Computed values

Crystal, Space group, Functional, Remark, Result
Fe10SiGe, C2/m, DFT (r2SCAN), doubtful, frequency of the highest optical mode at Γ in the computed cell 343.7 cm^-1; energy relative to the composition-weighted average of Fe5Si and Fe5Ge in their P-3m1 forms 1.490 meV atom⁻¹
tetragonal ordered Sc0.625Al0.375N, P4mm, DFT-PBEsol, -, modulus of rigidity (Hill average) 168.5 GPa; E_Hill 402.7 GPa; C11 403.8 GPa; C12 111.0 GPa; C13 130.6 GPa
monoclinic Y10PN, P2/m, DFT-PBEsol, -, polycrystalline longitudinal elastic wave velocity v_l 4.197 km/s; polycrystalline transverse sound velocity 2.330 km/s; Debye temperature from elastic constants 255.5 K
triclinic Mg6Se2TeS3, P1, DFT-PBEsol, -, static ε_r 7.3